We ran ωB97X-D3(BJ) on the product complex of the gas-phase protolysis Ni(CH2CHCH2)Cp + HCOOH → Ni(HCOO)Cp + CH3CHCH2 (singlet) and found that its molar entropy at 298 K and 1 bar referenced to the isolated reactants is -165.5 J/(mol K) and its Hirshfeld charge of the first reactant fragment is 0.34 e.
We ran ωB97X-D3(BJ) on the post-reaction complex of the abstraction MoO2Cl2 + SiH3 → MoO2Cl + SiH3Cl in the gas phase (doublet) and found that its molar entropy at 298 K and 1 bar referenced to the isolated reactants is -137.3 J/(mol K), its Hirshfeld charge of the first reactant fragment is -0.22 e and its fragment spin population of reactant 1 is 0.98.
We ran ωB97X-D3(BJ) on the reactant complex of the gas-phase ligand exchange IrCl3 + Si2H6 → IrHCl2 + SiH3SiH2Cl (triplet) and found that its molar entropy at 298 K and 1 bar referenced to the isolated reactants is -171.8 J/(mol K), its Ir···Si separation in the shorter of the additional bonds joining the reactants is 2.31 Å, its bond order (Mayer) of the shorter extra iridium–silicon bond joining the two reactants is 0.67, its length of the longer additional bond between the reactants (Ir-Si) is 2.62 Å, its Mayer bond order of the longer additional Ir-Si bond between the two reactants is 0.41 and its Hirshfeld charge of the first reactant fragment is -0.31 e.
We ran ωB97X-D3(BJ) on a gas-phase ligand-exchange intermediate (reactants Ta(CH3)3Cl2 + BH3, products TaH(CH3)3Cl + BH2Cl) (singlet, with both the old and the new bonds) and found that its molar entropy at 298 K and 1 bar referenced to the isolated reactants is -171.5 J/(mol K), its r_Ta–B (extra reactant–reactant bond) is 2.35 Å, its bond order (Mayer) of the additional Ta···B bonding interaction between the reactants is 0.42, its r_Ta–H (extra reactant–reactant bond) is 2.03 Å, its bond order (Mayer) of the additional Ta···H bonding interaction between the reactants is 0.28 and its Hirshfeld charge of the first reactant fragment is 0.08 e.